| Crystal | Space group | System | Functional | Remark | Result |
|---|---|---|---|---|---|
| LaNi₂As₂ | P3̄m1, #164 | at the lattice parameters of SrNi₂As₂ | DFT (r2SCAN) | - | ρλ along the c-axis 15.78 10⁻¹⁶ Ω m² |
| CdIr2Sn2 | P-3m1 | - | HISS | - | C33 278.0 GPa; C44 64.51 GPa; ν_VRH 0.332; polycrystalline longitudinal sound velocity 4.340 km/s; transverse wave speed c_T in a polycrystalline solid 2.176 km/s; Debye temperature from elastic constants 272.3 K |
| Pb₇S₅Se₂ | R3̄m, #166 | - | PET-OMAD-S (machine-learned potential) | - | V/N 26.5 A^3/atom |
| Cs₂Mg₂CuAgSe₄ | C2/m, #12 | - | HLE16 | - | electron effective mass 0.43 m_0 |
| Ta₃FeRh₂ | P4/mmm, #123 | - | hybrid DFT (HSE06) | - | calculated bandgap energy 0.00 eV |
| Ca2AuSn | P4/mmm | - | BLYP | - | calculated bandgap energy 0.00 eV |
| LaScIn₄ | P6/mmm, #191 | - | SOGGA11 | doubtful | near-Fermi-level density of states (DOS, window half-width ≈ 0.2 eV) 0.445 states/eV per atom |
| Zr₃S₅Te | P3m1, #156 | +3% [112̄0] uniaxial strain, lateral dimensions fixed | HSE06+D3(BJ) | - | calculated bandgap energy 0.00 eV |
| Nb2SbAu9 | P-3m1 | - | rVV10 | doubtful: it includes the strain energy of another functional's geometry | heat of formation 0.18 eV/atom |
| Al₄GeO₈ | C2/m, #12 | -1% [100] uniaxial strain | DFT (PBEsol) | without LO-TO splitting | maximum zone-center phonon frequency (no LO-TO splitting) 877 cm-1 |
| WNbMo₄ | P3̄m1, #164 | - | DFT (PBEsol) | - | softest optical mode frequency at q = 0 (negative if unstable) 166.3 cm-1 |
| Ta2NbRu | P4/mmm | -2.25% biaxial strain in the (100) plane, other dimensions held | PET-OMAD-S (machine-learned potential) | - | E(ε) − E(0) 25.62 meV per atom; direction-averaged in-plane stress σ_ip (positive for tension) -11.82 GPa |
| ZrTi₃Pd₂ | Amm2, #38 | - | PET-OMat-S (machine-learned potential) | - | V/N 17.2 A^3/atom |
| Mg₆InSn | P4/mmm, #123 | - | SevenNet-l3i5 (machine-learned potential) | - | V/N 22.7 A^3/atom |
| CoSn₂ (cobalt distannide) | I4/mcm, #140 | +2.4% [100] uniaxial strain, lateral dimensions fixed | TM | - | near-Fermi-level density of states (DOS, window half-width ≈ 0.2 eV) 0.456 states/eV per atom; E(ε) − E(0) 6.398 meV per atom; uniaxial tensile stress (negative in compression) 5.345 GPa |
| MgCdSn2As4 | I-4 | - | DFT-LDA | - | V/N 27.0 A^3/atom |